Calculated properties

| crystal | symmetry | case | functional | theoretical smallest direct gap [eV] |
|---|---|---|---|---|
| GaTe | - | sheet, +3% uniaxial strain in its plane, at right angles to a shortest lattice vector | WC | 1.378 |
| InGa<sub>2</sub>P<sub>3</sub> | Cm, no. 8 | +2.25% uniaxial strain along [100], other dimensions held | HSE06@PBE | 1.799 |